First-principles data

Compound & Case & Theory & Spontaneous polarization P_s (half the switched charge along c) [μC cm⁻²] \\
\hline
oxygen-doped wurtzite AlN (6.25% of the anion sites) with 2.08% compensating cation vacancies & (0001) film at +1% biaxial strain, Al47N45O3 cell, uniform polarization reversal through the layered hexagonal structure & DFT-LDA & 126.6 \\